{"compound": "heavily doped InSb (F-43m) with 6.25% substitution of Sb by C ([C] = 9.0×10²⁰ cm⁻³)", "system": "periodically arranged neutral impurities, cell dimensions from r2SCAN+rVV10 for the undoped crystal, no spin-orbit interaction", "method": "TASK on r2SCAN geometries", "remark": "not checked against measurements", "impurity scattering potential for holes (rms matrix element times cell volume) at q = 0.68 Å⁻¹ and 0.27 eV from the valence band edge [eV Å³]": 88}